Simulation summary

Task: estimate the G0W0 with spin-orbit coupling result for monoclinic NaLiBiSbSe4 [P2/m, no. 10].
Answer: calculated band gap 1.22 eV

Task: estimate the r²SCAN+rVV10 result for the (0001) surface of PdO2 [P-3m1].
Answer: surface energy 0.24 J/m2

Q: What does DFT (r2SCAN) give for cubic OsGe [P2_13, no. 198] (elements: metals)?
A: The energy of the cheapest swap of two unlike atoms is 1.77 eV.

Task: estimate the r²SCAN+rVV10 result for a (100)-oriented surface of monoclinic RhIr2S4 [C2/m, no. 12].
Answer: work function 5.67 eV

Task: estimate the r²SCAN+rVV10 result for a (20-1)-oriented surface of monoclinic MnIn23As7TeSe24 [Cm, no. 8].
Answer: surface energy 0.60 J/m2

Task: estimate the hybrid DFT (HSE06) result for orthorhombic MgBe2Te3 [Cmc2_1, no. 36].
Answer: volume 25.6 Å³/atom

Task: estimate the DFT (r2SCAN) result for a (10-2)-oriented surface of triclinic Lu7AgGe4O20 [P-1, no. 2] (remark: perhaps lowered by a distortion).
Answer: surface energy 0.98 J/m2

Task: estimate the hybrid DFT (HSE06) result for rhombohedral AuScS2 [R-3m, no. 166].
Answer: net magnetic moment 0.00 μB/atom